Calculated properties

TaPt₂SeS₄Te (Cm, no. 8) by LDA (remark: doubtful: it includes the strain energy of another functional's geometry) → energy of mixing from TaPt2Se5Te and TaPt2S5Te in the Cm structure -17.69 meV/atom